DFT results

Calculations on the (11-20) surface of Mn2AuN [R-3m] (4.3 Å film) with HISS yield a net magnetic moment μ of 2.13 μB per atom. With PBEsol, we obtain for a neutral As antisite on the Al site (As_Al) (site 1 of 2) in Al₂Ga₂As₃Sb [No. 156] (pure-element reservoirs, 32-atom supercell) a formation energy of 1.93 eV. With optPBE-vdW, we obtain for the (10-10) surface of Y6RuGa2 [P-62m] (13.4 Å film) an E_vac − E_F of 3.19 eV. Calculations on TaKO₃ [No. 12] with HSE06 yield a computed largest eigenvalue gap in the neighborhood of the Fermi level of 5.133 eV and a computed electronic gap between occupied and empty levels of 5.133 eV. In the lab, TaKO3 (Pm-3m) shows a band gap of 3.5 eV (n-type). With optB86b-vdW, we obtain for Pt2Si [I4/mmm] a near-Fermi-level density of states (DOS, window half-width ≈ 0.4 eV) of 0.285 states/eV per atom. With PBEsol, we obtain for the (010) NbBiBa₂O₆ surface [No. 12] (9.0 Å thick) a surface energy σ of 0.83 J/m2. Calculations on Pt₃Pd₂Te [No. 12] with PBEsol (remark: doubtful: the cell and its end members may not have kept one structure) yield a Pd₅Te–Pt₅Te mixing energy (C2/m endmembers as reference) of -38.81 meV per atom. Calculations on the (010) ScYTe₃ surface [No. 11] (4.2 Å thick) with optPBE-vdW yield an ionization energy of 5.76 eV.